[r2SCAN+rVV10] trigonal TiSnSeTe3 in P3m1, trigonal: theoretical bandgap = 0.00 eV
[HSE06 hybrid DFT] Be2Zn2STe3 in Pm: theoretical bandgap = 2.04 eV